At the r2SCAN+U level, BaCuSe₂O₆ (Pmn2₁, orthorhombic) shows a number of electrons in occupied 2p states per O atom of 5.0 and an occupied O 2p band center relative to the valence band maximum of -2.82 eV.
At the r²SCAN level, IrK₂Cl₄F₂ (C2/m, monoclinic) shows a m*_DOS (electrons) of 5.5 m_0, a conduction band effective density of states N_c at 300 K of 3.3e+20 cm^-3, a spacing of the two lowest conduction bands in the spin channel of the CBM of 2.03 eV, an energy separation to the opposite-spin conduction band minimum of 1.81 eV, a hole mass of 3.9 m_0 and a hole density-of-states effective mass of 2.3 m_0.